First-principles data

| formula | space group | system | theory | remark | result |
|---|---|---|---|---|---|
| transition state of the gas-phase protolysis Pt(MeCp)(CH3)3 + CH3C(O)OH → Pt(CH3C(O)O)(CH3)3 + MeCpH | - | singlet path; MeCpH: 1-methylcyclopentadiene | ωB97X-D3(BJ) | - | absolute frequency of the imaginary mode 1549 1/cm; total Hirshfeld charge of the reactant 1 fragment 0.11 e |
| aluminum antimonide | F-43m, #216 | Cu_Al at the Al core of the 30° Shockley partial dislocation, Burgers vector 1/6⟨112⟩, line along ⟨110⟩, glide plane (111), core structure: glide set, with its core atoms paired along the line, one defect per 17.5 Å of line | HSE06 on r²SCAN geometries | the same calculation in r2SCAN missed its lab check in Si | E_b to the dislocation (E_b > 0 attractive), E_F − E_VBM = 0.28 eV 1.32 eV; E_b to the dislocation (E_b > 0 attractive), E_F − E_VBM = 1.35 eV -0.08 eV |